First-principles data

monoclinic C3Hf4O2Zr2 (C2, no. 5) by MACE-MPA-0 (machine-learned potential) => S-wave velocity of the polycrystalline material 3.084 km/s, elastic Debye temperature θD 430.4 K
tetragonal NpOS (P4/nmm, no. 129), neutral O vacancy, pure-element reservoirs, 24-atom supercell by BEEF-vdW => formation enthalpy 3.64 eV